First-principles data

At the HSE12 level, Zr₂AuCu (space group I4/mmm) shows a computed E_gap of 0.00 eV.